Compound, Symmetry, Theory, Result
YIr2Ge2, #129, r2SCAN, Y 4d contribution to N(EF) in states per eV per Y atom 0.64; Ir 5d contribution to N(EF) in states per eV per Ir atom 0.39; Ge 4s contribution to N(EF) in states per eV per Ge atom 0.031; Ge 4p contribution to N(EF) in states per eV per Ge atom 0.31
LaTaN3, #12, r2SCAN shifted to the HSE06 gap, "n (E ∥ b, λ = 589 nm) 2.71; refractive index at 589 nm at 42° to the c axis 2.76; RI at 589 nm (vibration direction 25° from a) 3.20"